harmonic transition-state theory on r2SCAN+rVV10//rev-vdW-DF2 predicts that the reaction SiH4* → SiH3* + H* on Mo(110) precovered with 2.3 (Cp) per nm² (1.75 nm² cell) (remark: the same calculation in rev-vdW-DF2 missed its lab check on clean surfaces' barriers) has a log10 of the reverse rate constant in s⁻¹ at 300 °C, per site at unit coverages of 8.7 and a log10 γ (reaction probability per gas-phase collision with the surface, no blocking by the layer, 300 °C) of 0.0.
harmonic transition-state theory on r2SCAN+rVV10//rev-vdW-DF2 gives the SiH4* → SiH3* + H* step on Ni/Si-terminated NiSi(111) carrying 1.3 preadsorbed N,N'-diisopropylacetamidinate (iPr-amd) ligands per nm² (1.54 nm² cell, iPr-amd: N,N'-diisopropylacetamidinate) (remark: the same calculation in rev-vdW-DF2 missed its lab check on clean surfaces' barriers; no saddle was found on the path) a log10 of the reverse rate constant in s⁻¹ at 300 °C, per site at unit coverages of 3.7.
harmonic transition-state theory on r2SCAN+rVV10//rev-vdW-DF2 gives the reaction ScBr* + H* → Sc* + HBr* on Sc/Si-terminated ScSi(010) (axes c < a < b) (remark: the same calculation in rev-vdW-DF2 missed its lab check on barriers; the path's real top is probably higher; only an estimate, as no saddle converged) a log10 of the reverse rate constant in s⁻¹ at 300 °C, per site at unit coverages of 13.1.
harmonic transition-state theory on RPBE//rev-vdW-DF2 gives the reaction cod* → cyclo[CH2CH2CHCHCH2CHCHCH]* + H* on Al/Cu-terminated θ-CuAl2(101) (cod: 1,5-cyclooctadiene) a log10 of the reverse rate constant in s⁻¹ at 300 °C, per site at unit coverages of 5.8 and a log10 of the probability of reaction per surface impingement from the gas at 300 °C of -15.6.